Calculated properties

Task: estimate the PBEsol result for the band of the bend of OH bonded to Si (mixed with the Si-O stretch of OH bonded to Si; motion of the slab's own bonds; 3 modes per cell) at the reacting site after the step Ga-O-H* + HfCl4 → Ga-O-HfCl3* + HCl (earlier: GaMe3 binds at O-H and loses Me as CH4, then H2O replaces the grafted group's Me with OH, releasing CH4 (twice)) on α-cristobalite SiO2(101) with a single-silanol density of 4.9 nm⁻² (1.6 nm² supercell) (remark: not checked against measurements; another conformer than in r2SCAN+rVV10; the product may have lower forms).
Answer: IIR per cell (E ⊥ surface) 110 km/mol